[r2SCAN meta-GGA] Na2InAlSe4 in No. 82: electron effective mass = 0.26 m_e
[r2SCAN meta-GGA] Pb3GeS2SeTe in I4mm: electron effective mass = 1.08 m_e
[rVV10] C16H4Cl4N4 in P-1, +1% biaxial strain in the (010) plane (remark: doubtful): electron effective mass = 5.24 m_e
[HSE06 hybrid DFT] fluorite CaF2, +1.5% biaxial strain in the (110) plane: electron effective mass = 0.55 m_e
[HSE06+D3(BJ)] C12H14N4O6Hg in No. 2, on the lattice of C12H14N4O6Zn: electron effective mass = 1.65 m_e
[HSE06 hybrid DFT] InAlO3 in No. 161, -0.5% biaxial strain in the (0001) plane: electron effective mass = 0.32 m_e
[HSE06 hybrid DFT] MgBeSi2As4 in No. 82: electron effective mass = 0.36 m_e
[r²SCAN+D3(BJ)] C4H4N8O2 in P21/c, -2.4% uniaxial strain along [001]: electron effective mass = 4.30 m_e
[DFT-LDA] Se in No. 20, -2% uniaxial strain along [010] (remark: doubtful: it relaxed to a cell whose proportions differ from the given one's by over 8%): electron effective mass = 0.89 m_e
[HSE06 hybrid DFT] LiZnCdGaSe4 in I-4, +2.25% biaxial strain in the (110) plane, other dimensions held: electron effective mass = 0.17 m_e
[rVV10] C6H6O7 in No. 19, at 1 GPa (remark: doubtful): electron effective mass = 5.43 m_e
[DFT (PBEsol)] Pb2AlNbO6 in No. 225, +2.4% uniaxial strain along [110], other dimensions held (remark: doubtful): electron effective mass = 0.30 m_e